Si(111), with one H on each top Si atom, etch step (*Si)SiH2Cl + HCl(g) → *SiH + SiH2Cl2(g) (HCl breaking the last Si-Si back bond), 1.15 nm² cell by transition-state theory on HSE06-D3(BJ)//r2SCAN+rVV10 with a CCSD(T) cluster correction (remark: r2SCAN+rVV10 missed its lab check on barriers) => log10 of the reaction rate per free site in s⁻¹ from the gas phase at 1 Torr and 25 °C -23.9, log10 of the reaction rate per free site in s⁻¹ from the gas phase at 1 Torr and 250 °C -12.6, log10 of the reaction rate per free site in s⁻¹ from the gas phase at 1 Torr and 600 °C -6.5, log10 of the rate constant in s⁻¹ for reaction from the adsorbed state at 25 °C -17.6, log10 of the rate constant in s⁻¹ for reaction from the adsorbed state at 250 °C -5.2
a-SiO2 with 4.1 surface OH sites per nm², etch step (*O)3Si(OH) + HCOOH(g) → (*O)2Si(OCHO)(OH) + *OH (HCOOH breaking the Si-O back bond), at the Si that starts bonded to O at 1.59, O at 1.62, O at 1.64 and O at 1.65 Å, whose 1.62 Å bond breaks, 1.45 nm² cell by transition-state theory on RPBE//r2SCAN+rVV10 (remark: r2SCAN+rVV10 missed its lab check on barriers; one patch of a glass that a learned potential made; one site of one small amorphous model; the saddle may be that of another motion; the surface is metastable, as it has a lower form) => log10 of the reaction rate per free site in s⁻¹ from the gas phase at 1 Torr and 250 °C -11.4, log10 of the reaction rate per free site in s⁻¹ from the gas phase at 1 Torr and 600 °C -6.2, log10 of the rate constant in s⁻¹ for reaction from the adsorbed state at 25 °C -13.1, log10 of the rate constant in s⁻¹ for reaction from the adsorbed state at 250 °C -2.2, log10 of the rate constant in s⁻¹ for reaction from the adsorbed state at 600 °C 3.6